Simulation summary

Q: What does SevenNet-0 (machine-learned potential) give for a neutral Zn vacancy defect in Y<sub>3</sub>Zn<sub>2</sub>Ga (P4/mmm) (24-atom cell, from the pure elements)?
A: The formation energy E<sub>f</sub> is 1.2 eV.

Task: estimate the DFT-HSE06 result for a B2 YbIr(1 1 0) slab (9.3 Å film).
Answer: workfunction 3.3 eV

Task: estimate the DFT (LDA) result for a TiPt<sub>2</sub>Zn<sub>2</sub>(0 0 1) slab (C2/m) (13.3 Å film).
Answer: workfunction 4.5 eV

Task: estimate the HSEsol result for Ba3CaRh2O9 (P-3m1).
Answer: density of states N(E) averaged over approximately E<sub>F</sub> ± 0.4 eV 0.162 states/eV per atom, spin polarization near E<sub>F</sub> -100 % and max. atomic spin moment m<sub>s</sub> 1.014 μ_B

Task: estimate the DFT-PBEsol result for MgAl<sub>2</sub>Se<sub>4</sub> (I-42m).
Answer: elastic tensor component C<sub>44</sub> 20.11 GPa and Poisson's ratio ν<sub>H</sub> in the Hill approximation 0.299

Task: estimate the SCAN+rVV10 result for the (110) surface of ScPtAgZn (F-43m) (11.3 Å film).
Answer: workfunction 4.3 eV

Task: estimate the DFT-HSE06 result for KLi<sub>6</sub>IrO<sub>6</sub> (R-3m).
Answer: max. atomic spin moment m<sub>s</sub> 1.258 μ_B

Q: What does rVV10 give for neutral O at an interstitial site in InSbCl<sub>6</sub> (P312) (24-atom cell)?
A: The calculated largest energy gap near the Fermi level is 2.289 eV and the calculated electronic gap between occupied and empty levels is 2.289 eV.

Q: What does DFT-HSE06 give for the (100) surface of In3Al2P4As (C2) (13.6 Å film)?
A: The ionization potential (IP) is 4.8 eV.

Q: What does DFT-HSE06 give for Bi on the Mg site in MgCd<sub>2</sub>HgS<sub>4</sub> (Pm) (1 in 4) (remark: doubtful: it includes the strain energy of another functional's geometry)?
A: The substitutional energy is 4.3 eV.

Q: What does DFT-r2SCAN give for KTlSe<sub>2</sub> (I4/mcm)?
A: The modulus of rigidity (Hill average) is 12.95 GPa, the Hill-averaged Young's modulus is 32.53 GPa, the elastic tensor component C<sub>11</sub> is 38.47 GPa, the elastic tensor component C<sub>12</sub> is 12.30 GPa, the elastic tensor component C<sub>13</sub> is 8.49 GPa and the elastic tensor component C<sub>33</sub> is 68.79 GPa.

Q: What does DFT-r2SCAN give for Y2SiSe (P4/mmm)?
A: The density of states N(E) averaged over approximately E<sub>F</sub> ± 0.4 eV is 0.211 states/eV per atom.

Task: estimate the DFT-r2SCAN result for a MnFe<sub>2</sub>Ga(0 1 0) slab (Immm) (10.0 Å film).
Answer: net magnetization 2.2 Bohr magnetons per atom

Q: What does DFT-HSE06 give for a BaSr<sub>8</sub>Ca<sub>4</sub>(1 0 0) slab (I4/m) (7.4 Å film)?
A: The density of states N(E) averaged over approximately E<sub>F</sub> ± 0.2 eV is 1.069 states/eV per atom.

Task: estimate the DFT-PBEsol result for Nb<sub>6</sub>PtGa (I4/mmm) (remark: without LO-TO splitting).
Answer: highest optical phonon frequency at Γ 244 cm^-1

Task: estimate the r2SCAN+SOC result for Bi substituting for Ge (next to 3 Hf and 6 Ru) in HfRuGe (Cc) (1 in 12).
Answer: density of states N(E) averaged over approximately E<sub>F</sub> ± 0.4 eV 0.333 states/eV per atom

Q: What does DFT-r2SCAN give for W substituting for Ta in TaNbCo3Cu (Amm2) (1 in 6)?
A: The unit cell dimension a is 7.781 Å, the b lattice parameter is 4.725 Å, the unit-cell edge length c is 8.224 Å, the mean dopant–neighbour distance over the 16 closest atoms is 2.788 Å and the atomic volume change ΔΩ/Ω<sub>0</sub> is -0.299 %.

Task: estimate the r2SCAN+rVV10 result for a Ni<sub>2</sub>AuCuSn<sub>4</sub>(10-10) slab (P-3m1) (3.5 Å film).
Answer: density of states N(E) averaged over approximately E<sub>F</sub> ± 0.2 eV 0.605 states/eV per atom

Q: What does DFT-PBEsol give for Al4Ga2AsP5 (P1)?
A: The volume is 21 Å³ per atom.

Q: What does DFT-HSE06 give for BeGeAs<sub>2</sub> (I-42d)?
A: The calculated bandgap is 1.3 eV.

Q: What does DFT-PBEsol give for a SrPt<sub>3</sub>Si<sub>2</sub>(10-10) slab (P6<sub>3</sub>/mmc) (10.9 Å film)?
A: The density of states N(E) averaged over approximately E<sub>F</sub> ± 0.2 eV is 0.532 states/eV per atom.

Q: What does DFT-HSE06 give for As on the S site (site 2 of 3) in NbW<sub>2</sub>S<sub>3</sub>Te<sub>3</sub> (Cm) (1 in 9) (remark: doubtful: it includes the strain energy of another functional's geometry)?
A: The substitutional energy is 1.7 eV.

Task: estimate the optB88-vdW result for a Ta<sub>3</sub>V<sub>3</sub>Rh<sub>2</sub>(10-10) slab (R32) (8.0 Å film) (remark: doubtful: it includes the strain energy of another functional's geometry).
Answer: specific surface energy 3.0 J m⁻²

Q: What does vdW-DF2 give for Ta<sub>15</sub>Nb (Cmmm)?
A: The density of states N(E) averaged over approximately E<sub>F</sub> ± 0.4 eV is 1.369 states/eV per atom.